Calculated properties

At the r²SCAN with semicore states level, a Zn atom (bonded to 4 O at 1.95 to 2.07 Å) in a-In-Zn-O (cation ratio In:Zn = 1:5) (non-defective cell, melt-quench realization 1) (remark: such values missed their lab check; a learned potential made the glass) shows a ⁶⁷Zn quadrupolar coupling constant C_Q of 26.3 MHz.

At the HSE06 ΔSCF on r²SCAN+rVV10 geometries level, a C atom (bonded to 3 H and N; one of 6 alike) of intact adsorbed HfCp(NMe2)3 on amorphous HfO2 with 6.7 OH per nm² (coverage 0.84 per nm²) (remark: its lab check passed, but had no case like this; one small patch, and a learned potential made the glass; at best metastable, as a reacted form is lower; a bond of the surface opens) shows a C 1s core-level binding energy (CLBE, from the surface's pre-adsorption vacuum level, aligned to one measured peak) of 290.24 eV.

According to transition-state theory on r²SCAN-D4//PBE0-D3(BJ) with Lindemann falloff, the gas-phase reaction Al(CH3CH(CH2)CH3)Br2 → Al(CH3)Br2 + CH3CHCH2 (remark: the same calculation in ωB97M-V missed its lab check on main-group rates) has a log10 of the rate constant in s⁻¹ at 300 °C in 100 Pa of N2 of 0.8.

According to transition-state theory on HSE06-D3(BJ)//r²SCAN+rVV10, the reaction MoCl4* + H2 → MoHCl3* + HCl on AlN(0001), with NH2 on three in four of the top Al atoms and NH3 on the rest, carrying the product of N-H* + MoCl5 → N-MoCl4* + HCl (1.00 nm² cell, gas at 10 Pa) (remark: not checked against measurements; the polar slab has an unscreened field; the precursor's own reaction is doubtful) has a log10 of the site-normalized net reaction rate in s⁻¹ at 150 °C, with competing channels neglected of -13.0, a log10 of the site-normalized net reaction rate in s⁻¹ at 250 °C, with competing channels neglected of -9.9, a log10 of the site-normalized net reaction rate in s⁻¹ at 350 °C, with competing channels neglected of -7.8 and a log10 of the site-normalized net reaction rate in s⁻¹ at 450 °C, with competing channels neglected of -6.3.

At the r²SCAN (VASP) level, In on Ge's site at the intrinsic stacking fault on (111) in Ge (Fd-3m) (charge -1) shows a Bader charge of In at the site nearest the fault plane of 0.4 e, a closest indium–germanium contact at the position nearest the plane of the fault of 2.568 Å, an In off-site displacement (site nearest the fault plane) of 0.01 Å, a QTAIM charge of In at a site remote from the fault of 0.4 e, a d_min(In–Ge) far from the fault of 2.559 Å and an off-center displacement of In far from the fault of 0.00 Å.

At the HSE06 level, an O vacancy near the interface of Al2O3 on cation-terminated In0.5Ga0.5As(001) (5.8 Å into the amorphous Al2O3 from interface 2, the lower cation-terminated (001) face of In0.5Ga0.5As against Al2O3, at a site bonded to 3 Al) (remark: one site in one model) shows a total spin moment in charge state 0 of 0.00 μB and a R_min(Al-Al) across the vacancy (charge 0) of 2.69 Å.

At the LDA level, HfO2 in the tetragonal P42/nmc structure with Pb replacing 9.38% of the cations, charge-balanced by vacancies on 4.69% of the O sites (fully relaxed, single Hf29Pb3O61 SQS) (remark: the same calculation in r2SCAN+rVV10 missed its lab check; the tetragonal cell is distorted, and is tetragonal only on average) shows a relative energy with respect to the ferroelectric Pca2_1 phase of -23.0 meV per formula unit.

According to r²SCAN ΔSCF on r²SCAN+rVV10 geometries, a C atom (bonded to 2 H and 2 C; one of 2 alike) of intact adsorbed trimethyl(pyrrolidino)silane on Ru(0001), with a quarter layer of O in hcp hollows (2×2) (coverage 0.99 per nm²) (remark: not checked against measurements) has a core-level C 1s binding-energy shift (relative to C bonded to 2 H and 2 C in gaseous SiMe3(NC4H8), after adding the adsorbate-free surface's work function) of -0.60 eV, an initial-state part of the C 1s shift (relative to C bonded to 2 H and 2 C in gaseous SiMe3(NC4H8), after adding the adsorbate-free surface's work function) of 1.16 eV and a final-state (screening) part of the C 1s shift (relative to C bonded to 2 H and 2 C in gaseous SiMe3(NC4H8), after adding the adsorbate-free surface's work function) of -1.76 eV.

At the ωB97M-V/C-PCM//B3LYP-D4 level, aqueous In-N scission with HBr as the etching species (InCl2(H2O)-NH2 cluster for InN) (extra explicit H2O: 3, etchant: 1 mol/L, preassociated, pathway: metal binds incoming ligand first) (remark: this method missed its lab check; includes the metal's uptake of water; the metal may hold too few waters) shows a Gibbs free energy of association of the separated reactants into the reactant complex at 25 °C of -71.1 kJ mol⁻¹, a relative Gibbs energy ΔG of the intermediate (bond uncleaved, incoming non-water group bound to the metal, 25 °C, separated reactants as zero) of -84.1 kJ mol⁻¹, a free energy of the second transition state (In–N bond breaking) relative to the isolated reactants at 25 °C of -31.1 kJ mol⁻¹ and a relative free energy of the product complex (PC) at 25 °C, with the sum of the isolated reactants set to zero of -63.5 kJ mol⁻¹.

According to ωB97M-V/SMD//B3LYP-D4 with no outer waters, the aqueous conversion of [Cu(C3H4N2)(H2O)2]⁺ (distorted T-shaped, singlet, ligand bound by 1 ring N, protonated at ring N) to [Cu(C3H4N2)(H2O)3]⁺ (tetrahedral, singlet, ligand bound by 1 ring N, protonated at ring N) (balanced by liquid water; ligand, in any protonation state: imidazole) (remark: not checked against measurements) has a change in standard Gibbs free energy at 25 °C of 9.8 kJ mol⁻¹.

According to PBEsol, monoclinic (P21/c) ZrO2 with La on 6.25% of the cation sites and F on 3.12% of the anion sites (stress-free, one quasi-random Zr30La2O62F2 cell) has a one third of the trace of the static dielectric tensor at fixed strain of 21.0, a minimum principal value of the static relative permittivity tensor at fixed strain of 17.6, an ε2^S (static, ε1^S ≤ ε2^S ≤ ε3^S, principal values) of 21.7 and a highest principal component of the static clamped-strain permittivity of 23.8.

According to transition-state theory on optB88-vdW//r²SCAN+rVV10, the reaction Hf(NMe2)4 → C8H23HfN4* + H* (by C-H scission; Hf(NMe2)4 = tetrakis(dimethylamido)hafnium) at a full inhibitor layer of 1-hexyne (bound by BuCCH → C6H9* + ½ H2; 5.4 per nm²), less one molecule per cell, on W (110), bare (1.48 nm² supercell, gas pressure 10 Pa) (remark: not checked against measurements; a product has no bond to the surface, and might desorb; assumes that the H is carried off; with estimated vibrations) has a log10 of the site-normalized net reaction rate in s⁻¹ at 150 °C, with competing channels neglected of -17.1, a log10 of the site-normalized net reaction rate in s⁻¹ at 250 °C, with competing channels neglected of -15.2 and a log10 of the site-normalized net reaction rate in s⁻¹ at 350 °C, with competing channels neglected of -13.8.